DFT results

NiCo2O4 [Fd-3m] was studied in DFT-PBEsol, where its cell volume per atom equals 9.0 A^3/atom.